Calculated properties

r²SCAN+rVV10 predicts that the reaction ZnEt2 → ZnEt* + Et* (dissociative adsorption) on RuO$_{2}$(110) surface, no adsorbates or surface termination groups (surface supercell of 1.18 nm²) (remark: r2SCAN+rVV10's magnetism here may be an artefact) has a Bader net atomic charge on the reacting Ru atom, transition state of 1.67 e, a Bader net atomic charge on the reacting Zn atom, transition state of 1.02 e and a Bader net atomic charge on the reacting C atom, transition state of -0.37 e.